Calculated properties

- K1 O5 Ru1 Sr2 in Immm, No. 71, (1 0 0) facet, 7.7-Å-thick slab: r2SCAN meta-GGA (remark: not the ground state) IP 3.1 eV